Calculated properties

Zr2TiO4 (space group Fmmm) was studied in SevenNet-l3i5 (machine-learned potential), where its mixing enthalpy with respect to I4/mmm Ti3O4 and I4/mmm Zr3O4 equals 2.896 meV per atom.